First-principles data

At the DFT-r2SCAN level, AlFeHf (Cmcm) shows an enthalpy of formation of -0.4 eV per atom.
At the DFT-r2SCAN level, Sn2La3 (P4/mbm) shows an enthalpy of formation of -0.8 eV per atom.
At the r2SCAN+rVV10 level, Ca11KSb6 (P4/nmm) shows an enthalpy of formation of -1.0 eV per atom.
At the DFT-r2SCAN level, ZnSiF6 (zinc fluorosilicate) (R-3) shows an enthalpy of formation of -3.1 eV per atom.
According to DFT-r2SCAN, LiAgInAlO4 (P21/m) has an enthalpy of formation of -2.0 eV per atom.
At the r2SCANh level, YAgBi22Al8O48 (P1) shows an enthalpy of formation of -1.8 eV per atom.
At the DFT-r2SCAN level, TiAlRbO4 (Pna21) shows an enthalpy of formation of -3.1 eV per atom.
According to DFT-r2SCAN, Zr6CsC4Sb3 (R-3m) has an enthalpy of formation of -0.9 eV per atom.
At the DFT-r2SCAN level, GaCo5Mn4 (P4/mmm) shows an enthalpy of formation of -0.1 eV per atom.
According to DFT-r2SCAN, Hf2Ge2H (Amm2) has an enthalpy of formation of -0.4 eV per atom.
At the DFT-r2SCAN level, AlMo8Hf (C2/m) shows an enthalpy of formation of 0.0 eV per atom.
At the DFT-r2SCAN level, Hf2TaO5N (P21/c) shows an enthalpy of formation of -3.2 eV per atom.
According to DFT-r2SCAN, AcP (P63/mmc) has an enthalpy of formation of -1.7 eV per atom.
According to r2SCAN+rVV10, Na2GeO3 (sodium germanate) (Cmc21) has an enthalpy of formation of -2.0 eV per atom.
At the DFT-r2SCAN level, Ga4YCa (P6/mmm) shows an enthalpy of formation of -0.7 eV per atom.
According to DFT-r2SCAN, AlGa2InO6 (C2/m) has an enthalpy of formation of -2.3 eV per atom.
According to DFT-r2SCAN, Sr2P (R-3m) has an enthalpy of formation of -1.0 eV per atom.
At the r2SCAN+rVV10 level, Li2Ba2AgAsTe2 (P63/mmc) shows an enthalpy of formation of -1.3 eV per atom.
At the r2SCAN+rVV10 level, Al4Sb2Te3 (Imm2) shows an enthalpy of formation of -0.4 eV per atom.
According to r2SCAN+rVV10, KCu2GeSe4 (I-42m) has an enthalpy of formation of -0.5 eV per atom.
According to DFT-r2SCAN, Bi3AsO6 (C2/m) has an enthalpy of formation of -1.2 eV per atom.
According to r2SCANh, Cd16Be3SnS20 (I-4) has an enthalpy of formation of -0.8 eV per atom.
According to DFT-r2SCAN, ReW5Si12 (P2/m) has an enthalpy of formation of -0.3 eV per atom.
According to DFT-r2SCAN, Hf2InSc2N3 (P63/mmc) has an enthalpy of formation of -1.6 eV per atom.